Calculated properties

MnAsO3 in #160, (11-20) facet, 8.2 Å film
functional: PBEsol
remark: doubtful
density of states within about 0.2 eV of the Fermi level: 0.096 states/eV per atom
spin polarisation near the Fermi level: 98.25 %

Mo7TaN8 in #156, neutral molybdenum vacancy (site 3 of 3), 32-atom cell
functional: PBE
density of states within about 0.4 eV of the Fermi level: 0.454 states/eV per atom

Al6As5P in #157
functional: PET-OMat-S (machine-learned potential)
volume: 23.1 Å³/atom

α-ditantalum carbide in #164, neutral carbon vacancy, 27-atom cell
functional: r2SCAN+rVV10
density of states within about 0.4 eV of the Fermi level: 0.356 states/eV per atom